First-principles data

When Fe3Ni2 (space group C2/m, no. 12) is calculated with GGA-PBEsol, the density of states within about 0.2 eV of the Fermi level is 1.093 states/eV per atom, the spin polarisation near the Fermi level is -46.15 % and the largest spin moment on one atom is 2.507 μB. Measurements on Fe0.6Ni0.4 (alloy, Fm-3m) find an ordered moment of 2.44 μB (polycrystal, for Fe, 298 K, disordered, neutron scattering).
We ran r2SCAN+D3(BJ) on a sheet of Bi2OS2 (space group P4/nmm) (1 layer) and found that its mean distance to the nearest neighbour is 2.491 Å, its height between the outermost atoms is 10.93 Å and its lattice constant a is 3.938 Å.
When the (010) face of Zr2CN (space group C2/m, no. 12) (film 4.9 angstroms in thickness) is calculated with PET-OMat-S (machine-learned potential), the surface energy is 2.95 J/m2.
When In4As3N (space group P-43m, no. 215) is calculated with SevenNet-l3i5 (machine-learned potential), the highest zone-centre vibration of the computed cell is 365.9 cm⁻¹ and the energy of mixing from InAs and InN in the F-43m structure is 116.2 meV/atom.
When a neutral Sn monovacancy in BaPbSn2O6 (space group Amm2, no. 38) (30-atom simulation cell, with respect to the elemental phases) is calculated with rev-vdW-DF2 (remark: doubtful: it includes the strain energy of another functional's geometry), the formation energy is 6.68 eV.
We ran PET-OMAD-S+D3(BJ) (machine-learned potential) on In2AsSb (space group P3m1, no. 156) and found that its volume is 30.3 Å³/atom.
When the (11-20) face of ZnGeN2 (space group R3m, no. 160) (film 4.8 angstroms in thickness) is calculated with GGA-PBEsol, the electron affinity is 5.05 eV.
We ran GFN1-xTB (tight binding) on an As substitutional on S (next to 3 Zr) in ZrMoS4 (space group P-6m2, no. 187) (1 of 16 replaced) (remark: doubtful: it relaxed to a cell whose proportions differ from the given one's by over 8%) and found that its density of states within about 0.4 eV of the Fermi level is 0.351 states/eV per atom.
We ran DFT-LDA on Hf5ZrN6 (space group P2/m, no. 10) and found that its density of states within about 0.4 eV of the Fermi level is 0.287 states/eV per atom.
We ran HSE06@PBE on SnGeSeTe (space group Pmc21) and found that its calculated band gap is 0.93 eV.
When the (11-20) face of 2H-AgAlO2 (film 4.3 angstroms in thickness) is calculated with GGA-PBEsol, the ionization energy is 5.29 eV.
When the (10-10) surface of wurtzite CdTe (space group P63mc) (16.2 Å film) is calculated with r2SCAN+D4, the ionization energy is 5.52 eV. Experiment gives CdTe (F-43m) an ionisation energy of 5.7 eV.